First-principles data

compound, space group, method, result
CoRu3Si4Y2, "P-4m2, No. 115", r²SCAN, intraband plasma frequency 4.30 eV; root-mean-square Fermi velocity 5.05 ×10⁵ m/s; interconnect figure of merit ρλ 14.4 ×10⁻¹⁶ Ω m²; lowest Drude plasma frequency 3.93 eV; plasma frequency along the direction where it is highest 4.96 eV; ρ0λ along the best axis 12.4 ×10⁻¹⁶ Ω m²
B4CaSc, "P6/mmm, No. 191", r²SCAN, intraband plasma frequency 3.96 eV; root-mean-square Fermi velocity 6.10 ×10⁵ m/s; interconnect figure of merit ρλ 19.6 ×10⁻¹⁶ Ω m²; lowest Drude plasma frequency 1.37 eV; plasma frequency along the direction where it is highest 4.75 eV; ρ0λ along the best axis 13.7 ×10⁻¹⁶ Ω m²
MoSn4Ti, "I4/mcm, No. 140", r²SCAN, intraband plasma frequency 2.64 eV; root-mean-square Fermi velocity 4.36 ×10⁵ m/s; interconnect figure of merit ρλ 35.7 ×10⁻¹⁶ Ω m²; lowest Drude plasma frequency 2.46 eV; plasma frequency along the direction where it is highest 2.73 eV; ρ0λ along the best axis 34.7 ×10⁻¹⁶ Ω m²
V2Ru3Pt3, Pmmm, r²SCAN, intraband plasma frequency 4.76 eV; root-mean-square Fermi velocity 5.03 ×10⁵ m/s; interconnect figure of merit ρλ 11.5 ×10⁻¹⁶ Ω m²; lowest Drude plasma frequency 3.86 eV; plasma frequency along the direction where it is highest 5.38 eV; ρ0λ along the best axis 9.44 ×10⁻¹⁶ Ω m²
Au5Bi2Sb2, "C2/m, No. 12", r2SCAN+rVV10, intraband plasma frequency 4.92 eV; root-mean-square Fermi velocity 7.76 ×10⁵ m/s; interconnect figure of merit ρλ 16.8 ×10⁻¹⁶ Ω m²; lowest Drude plasma frequency 4.16 eV; plasma frequency along the direction where it is highest 5.53 eV; ρ0λ along the best axis 13.4 ×10⁻¹⁶ Ω m²
Gd3AlC, Pm-3m, r²SCAN, intraband plasma frequency 0.46 eV; root-mean-square Fermi velocity 2.01 ×10⁵ m/s; interconnect figure of merit ρλ 528 ×10⁻¹⁶ Ω m²
Ag3Ca4Si, "R-3m, No. 166", r²SCAN, intraband plasma frequency 3.97 eV; root-mean-square Fermi velocity 5.81 ×10⁵ m/s; interconnect figure of merit ρλ 20.1 ×10⁻¹⁶ Ω m²; lowest Drude plasma frequency 3.81 eV; plasma frequency along the direction where it is highest 4.05 eV; ρ0λ along the best axis 19.0 ×10⁻¹⁶ Ω m²
Hf2MgPd3, "P-3m1, No. 164", r²SCAN, intraband plasma frequency 4.10 eV; root-mean-square Fermi velocity 4.31 ×10⁵ m/s; interconnect figure of merit ρλ 13.4 ×10⁻¹⁶ Ω m²; lowest Drude plasma frequency 4.01 eV; plasma frequency along the direction where it is highest 4.15 eV; ρ0λ along the best axis 13.1 ×10⁻¹⁶ Ω m²
Bi3O10P2, "P-1, No. 2", r²SCAN, intraband plasma frequency 0.56 eV; root-mean-square Fermi velocity 0.91 ×10⁵ m/s; interconnect figure of merit ρλ 157 ×10⁻¹⁶ Ω m²; lowest Drude plasma frequency 0.38 eV; plasma frequency along the direction where it is highest 0.78 eV; ρ0λ along the best axis 89.0 ×10⁻¹⁶ Ω m²
Au2Ba6PtS, "R3, No. 146", r²SCAN, intraband plasma frequency 1.17 eV; root-mean-square Fermi velocity 2.18 ×10⁵ m/s; interconnect figure of merit ρλ 83.1 ×10⁻¹⁶ Ω m²; lowest Drude plasma frequency 1.10 eV; plasma frequency along the direction where it is highest 1.31 eV; ρ0λ along the best axis 69.3 ×10⁻¹⁶ Ω m²
CoSi2U, "Cmcm, No. 63", r²SCAN, intraband plasma frequency 2.39 eV; root-mean-square Fermi velocity 2.43 ×10⁵ m/s; interconnect figure of merit ρλ 21.9 ×10⁻¹⁶ Ω m²; lowest Drude plasma frequency 1.63 eV; plasma frequency along the direction where it is highest 3.12 eV; ρ0λ along the best axis 12.6 ×10⁻¹⁶ Ω m²
HoRu4B4, I41/acd, r²SCAN, intraband plasma frequency 2.19 eV; root-mean-square Fermi velocity 1.61 ×10⁵ m/s; interconnect figure of merit ρλ 17.8 ×10⁻¹⁶ Ω m²; lowest Drude plasma frequency 1.81 eV; plasma frequency along the direction where it is highest 2.35 eV; ρ0λ along the best axis 15.6 ×10⁻¹⁶ Ω m²
Zr2Ni21B6, Fm-3m, r²SCAN, intraband plasma frequency 3.02 eV; root-mean-square Fermi velocity 2.24 ×10⁵ m/s; interconnect figure of merit ρλ 13.3 ×10⁻¹⁶ Ω m²
CGaSc2Zr, "P4/mmm, No. 123", r²SCAN, intraband plasma frequency 3.19 eV; root-mean-square Fermi velocity 4.31 ×10⁵ m/s; interconnect figure of merit ρλ 21.0 ×10⁻¹⁶ Ω m²; lowest Drude plasma frequency 2.91 eV; plasma frequency along the direction where it is highest 3.68 eV; ρ0λ along the best axis 16.3 ×10⁻¹⁶ Ω m²
Ir2NiY2, "C2/c, No. 15", r²SCAN, intraband plasma frequency 2.64 eV; root-mean-square Fermi velocity 2.78 ×10⁵ m/s; interconnect figure of merit ρλ 21.1 ×10⁻¹⁶ Ω m²; lowest Drude plasma frequency 2.49 eV; plasma frequency along the direction where it is highest 2.89 eV; ρ0λ along the best axis 17.3 ×10⁻¹⁶ Ω m²
AlNb2Ta8, "P-1, No. 2", r²SCAN, intraband plasma frequency 3.97 eV; root-mean-square Fermi velocity 3.16 ×10⁵ m/s; interconnect figure of merit ρλ 10.8 ×10⁻¹⁶ Ω m²; lowest Drude plasma frequency 3.55 eV; plasma frequency along the direction where it is highest 4.21 eV; ρ0λ along the best axis 9.86 ×10⁻¹⁶ Ω m²